| crystal | space group | system | theory | result | measured |
|---|---|---|---|---|---|
| trigonal Zn₂InPS₂ | No. 156 | - | r²SCAN+rVV10 | bulk modulus 73 GPa | - |
| YScTe2Se2 | P21/c | - | DFT-HSE06 | calculated band gap 1.01 eV | - |
| monoclinic Al₂Ge₂O₇ | No. 10 | temperature: 300 | DFT-HSE06 | mean lattice thermal conductivity with one isotope of each element at 300 K by the Boltzmann equation in HSE06 19.29 W/(m K); share of the heat-carrying phonons' scattering that is by four-phonon collisions at 300 K by the Boltzmann equation in HSE06 2.2 %; free path beyond which half of the heat is carried at 300 K by the Boltzmann equation in HSE06 57.1 nm | - |
| rhombohedral CoBe₈Ga | No. 160 | - | DFT-r2SCAN | density 3.89 g/cm³; energy above competing phases 34 meV/atom; cohesive energy 3.88 eV/atom; states at Fermi level 0.13 per eV per atom | - |
| orthorhombic Fe₂Pd₃ | No. 63 | - | DFT-r2SCAN | shear modulus 43 GPa; Young's modulus 120 GPa | - |
| rhombohedral lead(II) carbonate | No. 155 | - | rev-vdW-DF2 | density 5.89 g/cm³; energy above competing phases 41 meV/atom | PbCO3 (cerussite, Pnma): density = 6.5 g/cm³ (approximate value) |
| monoclinic BaCaMgWN₄ | No. 14 | - | Boltzmann equation in r²SCAN | share of the lattice thermal conductivity that is tunnelling between modes at 300 K by the Boltzmann equation in r2SCAN 9.21 %; ratio of the best direction's lattice thermal conductivity to the worst's at 300 K by the Boltzmann equation in r2SCAN 1.64; lattice thermal conductivity in its worst direction at 300 K by the Boltzmann equation in r2SCAN 3.02 W/(m K); mean width of the phonons, as a share of their frequency, in r2SCAN at 300 K 2.0 %; mean lattice thermal conductivity at 300 K by the Boltzmann equation in r2SCAN 3.88 W/(m K) | - |
| Na2Ag4PbBr4Cl4 | I4/mmm | - | r²SCAN+rVV10 | calculated band gap 1.68 eV | - |
| cubic ordered Mg₃As₁.₅P₀.₅ | No. 206 | - | r²SCAN+rVV10 | shear modulus 31 GPa; Young's modulus 80 GPa | - |
| trigonal TaVC | No. 156 | - | DFT-r2SCAN | shear modulus 125 GPa; Young's modulus 322 GPa | - |
| trigonal NaLa₈LuSi₆O₂₆ | No. 143 | - | DFT-r2SCAN | formation energy -3.52 eV per atom | - |
| monoclinic NaCa₃Gd₄Ti₃Ta₄NbO₂₈ | No. 10 | - | DFT-r2SCAN | formation energy -3.39 eV per atom | - |